Simulation summary

N_O substitutional defect at the 180° DW on (100) in tetragonal PbTiO3, epitaxially strained to SrTiO3 (a and b fixed), charge state q = -1, defect at fractional coordinates (0.5, 0, 0.5) of the non-polar parent cell, one defect per 65 Å² of wall, planar wall motion by r2SCAN on r2SCAN+rVV10 geometries (remark: not checked against measurements) => pristine-wall migration barrier for the same area of wall 0.331 eV